First-principles data

Compound	Space group	Theory	Result
MnCr2VO8	Cmmm	r2SCAN+U	site moments (Mn) -2.44 μB; site moments (Cr) 2.07 μB; site moments (V) 0.27 μB
tetragonal niobium oxyphosphate	-	GW (G0W0 from r2SCAN)	calculated least direct gap 5.95 eV; quasiparticle weight at valence top 0.77; quasiparticle weight at conduction bottom 0.79; calculated band gap with spin-orbit coupling 5.71 eV; calculated least direct gap with spin-orbit coupling 5.96 eV